Computed values

Within DD-r2SCAN, Rh substituting for Hf (Rh_Hf) in monoclinic HfO2 (total magnetic moment 2 μB for q = +1 and 1 μB for q = 0) (remark: the spin is unsure; such values missed their lab check) is found to have an Eem^vert (e⁻ capture, initial q = +1) of 4.44 eV and an optical ionization energy (vertical) for electron detrapping from charge 0 of 6.11 eV.